Compound  System  Method  Remark  Result
SiO$_{2}$ layer on the (110) surface of silicon  O atom (bonded to 2 Si at 1.61 to 1.62 Å with an angle of 126°; 2.0 Å from the defect's centre; 5.3 Å into the amorphous SiO2 from the interface) at a Si dangling bond (backed by three O) with added F (charge 0; 4.6 Å into the amorphous SiO2 from the interface) in a stack  HSE06 ΔSCF  atoms' shifts narrowly missed their lab check; one small model of the interface  defect-induced shift in the O 1s binding energy of the same atom 0.31 eV
amorphous In-Ga-Zn oxide (In:Ga:Zn = 2:3:1)  O atom (neighbours Ga at 1.82 Å (which has 4 O), Ga at 1.86 Å (4 O), Zn at 1.91 Å (3 O); 3.62 Å from the defect) at an O vacancy (charge 0; the missing O was bonded to 2 Ga and 1 Zn; nearest metals Ga at 0.9 Å, Ga at 2.0 Å, Zn at 2.2 Å, Zn at 2.9 Å and Ga at 3.2 Å)  LAK ΔSCF on r²SCAN geometries  not checked against measurements; a learned potential made the glass; includes a lasting rearrangement of the glass  O 1s chemical shift in binding energy, referenced to the average of all O sites in the defect-free film 0.76 eV